Computed values

With WC, we obtain for a neutral magnesium vacancy in strontium magnesium sulfide Sr<sub>2</sub>MgS<sub>3</sub> in P-3m1 (24-atom cell, chemical potentials of the pure elements) (remark: doubtful: it includes the strain energy of another functional's geometry) a defect formation energy of 5.86 eV. Calculations on the tantalum niobium nitride Ta<sub>5</sub>Nb<sub>2</sub>N<sub>7</sub> in P-6m2 with LDA (remark: doubtful: it includes the strain energy of another functional's geometry) yield an energy of formation of -1.54 eV per atom. With PBEsol, we obtain for a neutral arsenic antisite on the indium site in InAl<sub>3</sub>As<sub>3</sub>Sb in P3m1 (supercell size: 32 atoms) a calculated widest gap near the Fermi level of 0.276 eV and a calculated gap between filled and empty levels of 0.276 eV. Calculations on a (11-20)-oriented surface of Pt-Ni-Cu compound Pt<sub>2</sub>NiCu<sub>5</sub> in R3m (slab thickness = 5.3 Å) with r²SCAN yield a mean distance to the nearest neighbour of 2.447 Å, a distance between the film's outermost nuclei of 4.077 Å and a shortest distance between two atoms of 2.402 Å. With HSE06, we obtain for a (100)-oriented surface of barium gold arsenide BaAu<sub>4</sub>As<sub>2</sub> in C2/m (slab thickness = 4.0 Å) a calculated band gap of 0.00 eV. With r²SCAN, we obtain for CsTiSeS<sub>2</sub> in P-1 a calculated band gap of 1.08 eV. With PBEsol, we obtain for a (11-20)-oriented surface of lanthanum yttrium selenide LaY<sub>4</sub>Se<sub>5</sub> in R-3m (slab thickness = 6.1 Å) a density of states within about 0.2 eV of the Fermi level of 0.630 states/eV per atom. Calculations on a (010)-oriented surface of strontium gold tin sulfide SrAu<sub>2</sub>SnS<sub>4</sub> in I222 (slab thickness = 11.4 Å) with PBEsol+D3 yield an electron affinity of 3.93 eV.